First-principles data

Nb-Rh-Pt compound Nb₆RhPt (Pm3̄, #200) | r2SCAN | interband ε2 (0.5 eV): 124 | interband ε2 (0.75 eV): 88 | interband ε2 (1 eV): 62 | interband ε2 (1.25 eV): 53 | interband ε2 (1.5 eV): 51 | interband ε2 (2 eV): 35
Ni-Pd compound NiPd (Pmma, #51) | r2SCAN | interband ε2 (3 eV): 12 | interband ε2 (5 eV): 5.3
V13Rh3 (Amm2) | r2SCAN | interband ε2 (0.5 eV): 111 | interband ε2 (0.75 eV): 88 | interband ε2 (1 eV): 66 | interband ε2 (1.25 eV): 48 | interband ε2 (1.5 eV): 40 | interband ε2 (2 eV): 28
Mg4In3Sn (Pmma) | r2SCAN | interband ε2 (0.5 eV): 166 | interband ε2 (0.75 eV): 91 | interband ε2 (1 eV): 48 | interband ε2 (1.25 eV): 35 | interband ε2 (1.5 eV): 25 | interband ε2 (2 eV): 20
Ti₄GeAsN₂ (P6̄m2, #187) | r2SCAN | interband ε2 (0.5 eV): 66 | interband ε2 (0.75 eV): 46 | interband ε2 (1 eV): 39 | interband ε2 (1.25 eV): 30 | interband ε2 (1.5 eV): 24 | interband ε2 (2 eV): 24
zinc tin telluride Zn₂SnTe₄ (P4̄2m, #111) | r2SCAN+rVV10 | interband ε2 (3 eV): 8.1 | interband ε2 (5 eV): 12
hafnium zirconium nitride Hf₃ZrN₂ (P3̄m1, #164) | r2SCAN | interband ε2 (0.5 eV): 25 | interband ε2 (0.75 eV): 16 | interband ε2 (1 eV): 21 | interband ε2 (1.25 eV): 20 | interband ε2 (1.5 eV): 14 | interband ε2 (2 eV): 15
lanthanum gallium silicide LaGaSi (Pmma, #51) | r2SCAN | interband ε2 (0.5 eV): 48 | interband ε2 (0.75 eV): 38 | interband ε2 (1 eV): 32 | interband ε2 (1.25 eV): 33 | interband ε2 (1.5 eV): 30 | interband ε2 (2 eV): 19
hafnium copper indium nitride Hf₄CuInN₂ (P6̄m2, #187) | r2SCAN | interband ε2 (0.5 eV): 39 | interband ε2 (0.75 eV): 25 | interband ε2 (1 eV): 29 | interband ε2 (1.25 eV): 39 | interband ε2 (1.5 eV): 34 | interband ε2 (2 eV): 17
Pt-Cu-Au compound Pt₂CuAu₈ (C2/m, #12) | r2SCAN | interband ε2 (3 eV): 9.4 | interband ε2 (5 eV): 5.2
Ti2Pd2Sn (R-3m) | r2SCAN | interband ε2 (3 eV): 14 | interband ε2 (5 eV): 9.3
potassium yttrium copper phosphide KYCu₂P₂ (P3̄m1, #164) | r2SCAN | interband ε2 (0.5 eV): 0.08 | interband ε2 (0.75 eV): 0.46 | interband ε2 (1 eV): 0.70 | interband ε2 (1.25 eV): 0.02 | interband ε2 (1.5 eV): 0.88 | interband ε2 (2 eV): 16